DFT results

r2SCAN+rVV10 run on Ag4PbMg13In2Te20 [P1] finished: crystallographic density Dx = 4.69 g cm⁻³, decomposition energy (negative if stable) = 64 meV per atom, atomization energy per atom = 3.07 eV atom⁻¹
RPBE run on Sc3Ni13B2(0001) [P6/mmm, No. 191] finished: RPBE-calculated nitrogen adsorption energy ΔE_N* = -0.27 eV
r2SCAN+U+rVV10 run on Ni2CrCl6 [C2/m, No. 12] finished: maximum on-site magnetic moment = 3.46 μ_B, magnetization = 0.00 T, magnetic energy difference ΔE = E_other − EFM (lowest-energy other order) = -7 meV per magnetic atom
HSE06 run on Ba2Zn2As2O [P-4m2, No. 115] finished: calculated energy gap = 0.80 eV